Ta15Nb (Cmmm), Mo substituting for Ta (site 2 of 7), 1 in 45 by r2SCAN -> a-axis length 6.637 Å, lattice parameter b 9.301 Å, lattice parameter c 9.339 Å, average of the 8 shortest interatomic distances from the doping site 2.802 Å, lattice volume change on a per-atom basis -0.339 %